Q: What does r²SCAN give for an O atom (bonded to 2 In and 2 Ga at 1.90 to 2.26 Å) in InGaZnO₄ in the amorphous phase (quenched structure 8, no defects) (remark: such values missed their lab check; a learned potential made the glass)?
A: The quadrupole coupling C_Q of ¹⁷O is 2.43 MHz and the field-gradient asymmetry η is 0.36.